low-density amorphous structure of InGaZnO₄ at 5.53 grams per cubic centimetre, O atom (bonded to 2 In and 2 Zn; 3.06 Å from the defect) at interstitial H (charge -1; as a hydroxyl; nearest metals In at 2.5 Å, In at 2.7 Å, Zn at 2.7 Å, In at 2.7 Å and In at 2.9 Å) | DFT (r2SCAN) (remark: such values missed their lab check; a learned potential made the glass; metals trap two of the electrons, and in HSE06 such forms are almost never as stable as charge +1; includes a lasting rearrangement of the glass) | ¹⁷O quadrupole coupling constant (C_Q): -2.30 MHz | quadrupolar asymmetry parameter ηQ: 0.84